DFT results

At the PET-OMat-S (machine-learned potential) level, Sc2In3B2N7 (I4mm) shows a volume per atom of 12 Å³/atom.
At the PBEsol level, Ti3Rh5Al4 (Pmm2) shows a volume per atom of 14 Å³/atom.